Computed values

tetragonal NiNb₈PTe₈ (P422) by r2SCAN+rVV10 -> volume 29.3 Å³ per atom
hexagonal Zr₂BeSiTe (P6̄m2) by r2SCAN meta-GGA -> volume 18.4 Å³ per atom
cubic Cu₆TiWTe₈ (copper titanium tungsten telluride) (F4̄3m) by r2SCAN meta-GGA -> volume 26.1 Å³ per atom
monoclinic BaSr₃Er₂Nb₂O₁₂ (Cm) by r2SCAN+rVV10 -> volume 14.1 Å³ per atom